PBEsol predicts that cubic Sn3Y (under uniaxial strain of -3.6% in the [111] direction) (remark: without LO-TO splitting) has a highest-frequency Γ mode without LO–TO splitting of 168 1/cm.

PW91 gives K2NiO2 [I4/mmm, No. 139] (-3.6% biaxial strain in (001), no Poisson relaxation) (remark: without LO-TO splitting) a highest-frequency Γ mode without LO–TO splitting of 804 1/cm.